crystal  space group  method  result
Ag3Re5  Cmm2  vdW-DF2  density of electronic states g(E) within roughly 0.2 eV on either side of the Fermi level 0.778 states/eV per atom
FeCaSrBeO6  F-43m  OFR2  density of electronic states g(E) within roughly 0.2 eV on either side of the Fermi level 0.315 states/eV per atom; DOS spin polarization near E_F -99.38 %; maximum atom-resolved spin moment 2.198 μB
Hf3SnS5Te3  P3m1  MS-PBEl  density of electronic states g(E) within roughly 0.4 eV on either side of the Fermi level 0.289 states/eV per atom
In9AgNi5  P31m  HSE  density of electronic states g(E) within roughly 0.4 eV on either side of the Fermi level 0.234 states/eV per atom